r²SCAN gives neutral antisite calcium on the antimony sublattice (CaSb) in rhombohedral calcium platinum antimonide (Ca2Pt3Sb) in R-3m (24-atom host supercell) an average outward breathing displacement of the defect's nearest neighbours of 0.030 Å and a greatest distance moved by any host atom of 0.056 Å.
r²SCAN gives a neutral nickel vacancy defect (VNi) in tetragonal Co-Pt-Ni compound Co4PtNi4 in I4/mmm (27-atom host supercell) an average outward breathing displacement of the defect's nearest neighbours of -0.010 Å and a greatest distance moved by any host atom of 0.065 Å.
r²SCAN predicts that a neutral O vacancy (site 2 of 2) in LaY3O6 in R3 (30-atom cell) has an average outward breathing displacement of the defect's nearest neighbours of 0.072 Å and a greatest distance moved by any host atom of 0.132 Å.
r²SCAN gives neutral antisite tantalum on the indium sublattice (TaIn) (next to 6 In and 6 Ta) in hexagonal tantalum niobium indium carbide (TaNbInC) in P-6m2 (32-atom host supercell) an average outward breathing displacement of the defect's nearest neighbours of -0.009 Å and a greatest distance moved by any host atom of 0.020 Å.
r²SCAN gives a neutral strontium vacancy defect (VSr) in tetragonal ordered Sr0.25Ca0.75Pd in P4/mmm (32-atom host supercell) an average outward breathing displacement of the defect's nearest neighbours of 0.097 Å and a greatest distance moved by any host atom of 0.338 Å.
r²SCAN gives a neutral zinc vacancy defect (VZn) in tetragonal Sr-Zn-Al compound SrZn2Al6 in P4/mmm (36-atom host supercell) an average outward breathing displacement of the defect's nearest neighbours of 0.037 Å and a greatest distance moved by any host atom of 0.207 Å.
r²SCAN gives neutral antisite copper on the palladium sublattice (Cu_Pd) in tetragonal V-Pd-Cu compound V3PdCu in I4mm (25-atom host supercell) an average outward breathing displacement of the defect's nearest neighbours of -0.026 Å and a greatest distance moved by any host atom of 0.087 Å.
r²SCAN gives a neutral strontium vacancy defect (VSr) in trigonal ordered Ba0.5Sr0.5AgP in P-3m1 (24-atom host supercell) an average outward breathing displacement of the defect's nearest neighbours of -0.046 Å and a greatest distance moved by any host atom of 0.158 Å.